DFT results

When BaCuBr4 (space group #119) is calculated with DFT-HSE06, the highest Cu on-site moment magnitude within atom-centered spheres is 0.54 μ_B.
We ran DFT-HSE06 on Co7(HPO4)4(PO4)2 (space group #2) and found that its highest Co on-site moment magnitude within atom-centered spheres is 2.66 μ_B.
When Tl2AuBr4 (space group #123) is calculated with DFT-HSE06, the highest Au on-site moment magnitude within atom-centered spheres is 0.37 μ_B and the highest Br on-site moment magnitude within atom-centered spheres is 0.10 μ_B.
When Tl2AuF8 (space group #12) is calculated with DFT-HSE06, the highest Au on-site moment magnitude within atom-centered spheres is 0.60 μ_B.
When CsCuPdF5 (space group #74) is calculated with DFT-HSE06, the highest Cu on-site moment magnitude within atom-centered spheres is 0.84 μ_B.
We ran DFT-HSE06 on A-site-ordered perovskite TbCu3Fe4O12 (remark: 4f moments left out) and found that its highest Fe on-site moment magnitude within atom-centered spheres is 3.97 μ_B.
When Rb3As2 (space group #15) is calculated with DFT-HSE06, the highest As on-site moment magnitude within atom-centered spheres is 0.16 μ_B.
When Mg3Ni3PdO8 (space group #166) is calculated with DFT-HSE06, the highest Ni on-site moment magnitude within atom-centered spheres is 1.72 μ_B and the highest O on-site moment magnitude within atom-centered spheres is 0.12 μ_B.